{"compound": "Cd4Te3Se (0 1 0)", "space_group": "Pmm2", "method": "band alignment (HSE06, as a correction to r2SCAN+rVV10)", "HSE06 minimum band offset relative to rutile TiO2 [eV]": -2.63, "hole barrier Φh from rutile TiO2 at the HSE06 level [eV]": -2.63, "HSE06 conduction band offset at the most stable surface relative to rutile TiO2 [eV]": 0.72}
{"compound": "AgCdGaTe3 (0 1 0)", "space_group": "Cm", "method": "band alignment (HSE06, as a correction to r2SCAN+rVV10)", "HSE06 minimum band offset relative to rutile TiO2 [eV]": -3.23, "hole barrier Φh from rutile TiO2 at the HSE06 level [eV]": -3.23, "HSE06 conduction band offset at the most stable surface relative to rutile TiO2 [eV]": 0.68}
{"compound": "CdGaSbTe", "space_group": "R3m", "system": "(11-20) surface", "method": "band alignment (HSE06, as a correction to r2SCAN+rVV10)", "HSE06 minimum band offset relative to rutile TiO2 [eV]": -3.25, "hole barrier Φh from rutile TiO2 at the HSE06 level [eV]": -3.25, "HSE06 conduction band offset at the most stable surface relative to rutile TiO2 [eV]": 0.72}
{"compound": "La2O2(SO4)", "space_group": "C2/c", "system": "(20-1) surface", "method": "band alignment (HSE06, as a correction to r2SCAN+rVV10)", "HSE06 minimum band offset relative to rutile TiO2 [eV]": -1.12, "hole barrier Φh from rutile TiO2 at the HSE06 level [eV]": -1.12, "HSE06 conduction band offset at the most stable surface relative to rutile TiO2 [eV]": 4.51}
{"compound": "chalcopyrite ZnSiAs2 (1 1 0)", "space_group": "I-42d", "method": "band alignment (HSE06, as a correction to r2SCAN+rVV10)", "HSE06 minimum band offset relative to rutile TiO2 [eV]": -2.95, "hole barrier Φh from rutile TiO2 at the HSE06 level [eV]": -2.95, "HSE06 conduction band offset at the most stable surface relative to rutile TiO2 [eV]": 1.26}
{"compound": "scheelite-type KTcO4 (0 0 1)", "method": "band alignment (HSE06, as a correction to r2SCAN+rVV10)", "remark": "about 1.1 eV less on a face of like energy", "HSE06 minimum band offset relative to rutile TiO2 [eV]": 0.38, "hole barrier Φh from rutile TiO2 at the HSE06 level [eV]": 0.38}